We ran r2SCAN on a neutral Zn-on-Mg antisite in C15 MgZn2 in Fd-3m (24-atom cell, Mg-rich) and found that its defect formation energy is 0.98 eV.

When rhombohedral GaAlO3 in R3 is calculated with r2SCAN, the volume is 9.5 Å³ per atom.

We ran r2SCAN+D3(BJ) on the point defect P(Se) (site 2 of 3) in trigonal TaMoSSe3 in P3m1 (8.33% P-doped) and found that its lattice constant a is 3.346 Å, its lattice constant c is 12.69 Å, its mean distance from the doped site to its 3 nearest neighbours is 2.444 Å and its change in volume per atom is -0.615 %.

When rhombohedral CdZnSeTe in R3m is calculated with PBE0+D3(BJ)-ATM, the calculated smallest direct gap is 1.553 eV.

We ran PET-MAD-S 1.6 (machine-learned potential) on the (001) surface of rock-salt PbTe in Fm-3m (6.6 Å film) and found that its surface energy is 0.17 J/m².

When the point defect Br(S) in rhombohedral CsCrS2 in R-3m (site fraction 1/14) is calculated with PBE0, the calculated widest gap near the Fermi level is 1.684 eV, the calculated gap between filled and empty levels is 0.915 eV, the net spin moment of the cell is 22 μB and the largest spin moment on one atom is 3.130 μB.

When the (100) surface of Li3GaAl2O6 in C2/m (13.0 Å film) is calculated with PBEsol, the surface energy is 2.12 J/m².

When t-Te (10-11) (5.3 Å thick) is calculated with TPSS, the work function is 5.08 eV. When Te (P3121) is measured, the work function is 4.73 eV (approximate, photoelectric threshold).